{"compound": "ordered In0.5Al0.5Sb", "space_group": "R3m", "method": "GGA-PBEsol", "remark": "without LO-TO splitting", "ω_max(Γ) [1/cm]": 313}
{"compound": "MgAl2Si2", "space_group": "P-3m1", "method": "LAK", "E_form [eV atom⁻¹]": 0.04}
{"compound": "Ga3InAsSb2P", "space_group": "Pm", "method": "PET-OMAD-S (machine-learned potential)", "E_form [eV atom⁻¹]": -0.18}
{"compound": "Au2SnSb", "space_group": "R-3m", "method": "HSE12s", "lowest zone-center optical phonon frequency (negative if imaginary) [1/cm]": 79.10}
{"compound": "CdYAuGa", "space_group": "F-43m", "method": "HSE", "bulk elastic modulus [GPa]": 80}
{"compound": "VTiCN", "space_group": "I41md", "method": "GGA-PBEsol", "lowest zone-center optical phonon frequency (negative if imaginary) [1/cm]": 201.3}
{"compound": "LiIn4F5", "space_group": "I4/m", "method": "SCAN+rVV10", "remark": "doubtful: it includes the strain energy of another functional's geometry", "E_form [eV atom⁻¹]": -2.11}
{"compound": "Mo2TiSi3", "space_group": "Amm2", "system": "+1.5% uniaxial strain along [010]", "method": "rev-vdW-DF2", "density of states within about 0.2 eV of the Fermi energy [states/eV per atom]": 0.176, "E_strain [meV/atom]": 2.944, "σ (uniaxial, tension positive) [GPa]": 4.322}